## hexagonal MoS₂Se₂W [P6̄m2, No. 187], -3.6% biaxial strain parallel to (0001), zero out-of-plane strain
rev-vdW-DF2 results
min. optical phonon freq. at Γ (imag. as negative): 30.12 1/cm